Computed values

DFT (PBE) predicts that Ba3ScSe4Cl (space group I4/mcm) has a net moment of 0.00 μB per atom. DFT (r2SCAN) gives KNiO (space group I4/mmm) an energy of formation of -1.01 eV per atom. DFT (r2SCAN) gives KBaRuH7 (space group P-421m) a net moment of 0.00 μB per atom. hybrid DFT (HSE06) predicts that KSiBO4 (space group P-6) has a computed least direct gap of 6.96 eV and a density of 2.87 g/cm³. r2SCAN+U predicts that NiRhF6 (space group R-3) has a density of 4.81 g/cm³ and an energy above competing phases of -46 meV/atom. DFT (r2SCAN) predicts that La2CoReO6 (space group Fm-3m) has a volume of 12.4 Å³ per atom. DFT (r2SCAN) predicts that Rb2Pb2O3 (space group I213) has a density of 6.25 g/cm³, an energy above competing phases of -58 meV/atom and a cohesive energy of 3.63 eV/atom. r2SCAN+D4 predicts that Hg4SeF2 (space group Fmm2) has a density of 9.99 g/cm³ and an energy above competing phases of 45 meV/atom.